orthorhombic Pca2_1 HfO2:La (6.25% of cation sites) with compensating vacancies on 1.56% and additional uncompensated vacancies on 1.56% of the O sites (zero stress, single Hf30La2O62 SQS, single domain, axis 1 ∥ long axis, axis 3 ∥ P (fluorite reference)) was studied in PBEsol (remark: not checked against measurements; the gap is narrow, which makes responses unsure), where its elastic modulus C44 equals 86 GPa, its elastic modulus C55 equals 80 GPa and its elastic modulus C66 equals 113 GPa.

Within r²SCAN, ZrO2 (polar orthorhombic, No. 29) doped with Lu and Nb on 3.12% and 3.12% of the cation sites respectively (zero stress, single Zr30LuNbO64 SQS, single domain, axis 1 ∥ long axis, axis 3 ∥ P (fluorite reference)) (remark: not checked against measurements) is found to have an elastic modulus C44 of 85 GPa, an elastic modulus C55 of 82 GPa and an elastic modulus C66 of 119 GPa.

o-HfO2 (Pca2₁, polar) with 1.56% of O sites vacant and uncompensated (monodomain (111) epilayer, biaxial strain ε∥ = -2%, Hf32O63 cell, longest lattice axis as 1, direction of P from the fluorite parent as 3) was studied in r2SCAN+rVV10 (remark: not checked against measurements), where its elastic modulus C44 equals 102 GPa, its elastic modulus C55 equals 110 GPa and its elastic modulus C66 equals 153 GPa.

HfO2 (polar orthorhombic, No. 29) doped with In and Ta on 3.12% and 3.12% of the cation sites respectively (zero stress, single Hf30InTaO64 SQS, single domain, axis 1 ∥ long axis, axis 3 ∥ P (fluorite reference)) was studied in PBEsol (remark: not checked against measurements), where its elastic modulus C44 equals 90 GPa, its elastic modulus C55 equals 90 GPa and its elastic modulus C66 equals 131 GPa.

Within PBEsol, polar orthorhombic (Pca21) ZrO2 with Fe on 18.8% of the cation sites and compensating vacancies on 4.69% of the O sites (stress-free, one quasi-random Zr26Fe6O61 cell, single domain, axis 1 the long one and 3 along the polarization as counted from fluorite) (remark: not checked against measurements; the gap is narrow, which makes responses unsure) is found to have an elastic modulus C44 of 59 GPa, an elastic modulus C55 of 43 GPa and an elastic modulus C66 of 75 GPa.

Within LDA, Hf0.5Zr0.5O2 (polar orthorhombic, No. 29) doped with La and Ta on 6.25% and 6.25% of the cation sites respectively (zero stress, single Hf14Zr14La2Ta2O64 SQS, single domain, axis 1 ∥ long axis, axis 3 ∥ P (fluorite reference)) (remark: not checked against measurements) is found to have an elastic modulus C44 of 86 GPa, an elastic modulus C55 of 89 GPa and an elastic modulus C66 of 127 GPa.

ZrO2 (polar orthorhombic, No. 29) doped with Lu and Ta on 3.12% and 3.12% of the cation sites respectively (zero stress, single Zr30LuTaO64 SQS, single domain, axis 1 ∥ long axis, axis 3 ∥ P (fluorite reference)) was studied in r²SCAN (remark: not checked against measurements), where its elastic modulus C44 equals 86 GPa, its elastic modulus C55 equals 83 GPa and its elastic modulus C66 equals 120 GPa.

Sc-doped polar orthorhombic Hf0.5Zr0.5O2 (Pca2₁) with Sc on 6.25% of cation sites and charge-compensating vacancies on 1.56% of O sites (zero stress, single Hf15Zr15Sc2O63 SQS, single domain, axis 1 ∥ long axis, axis 3 ∥ P (fluorite reference)) was studied in PBEsol (remark: not checked against measurements), where its elastic modulus C44 equals 80 GPa, its elastic modulus C55 equals 81 GPa and its elastic modulus C66 equals 115 GPa.